DFT results

- monolayer HfSe2 on a polar monolayer of α-In2Se3-type In2Te3, 2×2 on √3×√3 cells, rotated by 30°, the polar layer strained to fit, as the polar layer's dipole switches from away from HfSe2 to toward it: optB86b-vdW (remark: not checked against measurements; rough, as the gap is nearly or fully closed; sensitive to the choice of valence shells) ΔE per unit area 0.38 meV/Å^2
- monolayer GaSe-type AlSe on a polar α-In2Se3-type Ga2Se3 monolayer, 1×1 on 1×1 cells, the polar layer strained to fit, as the polar layer's dipole switches from away from GaSe-type AlSe to toward it: r²SCAN+rVV10 (remark: not checked against measurements) ΔE per unit area 0.58 meV/Å^2, variation of the out-of-plane electrostatic potential step Δφ (upper vacuum minus lower vacuum) 2.538 V, change in the conduction band offset (GaSe-type AlSe's edge minus the polar layer's) -1.347 eV, change in the mean electrostatic potential at GaSe-type AlSe's atoms relative to the polar layer's 1.239 V